Simulation summary

| Compound | Functional | Remark | Energy of the segregated solute minus that at its most stable site in bulk Mo [eV] |
|---|---|---|---|
| Si diffusing along a symmetric Σ5 (210)[001] tilt boundary in BCC molybdenum | RPBE | the same calculation in r2SCAN missed its lab check | -1.35 |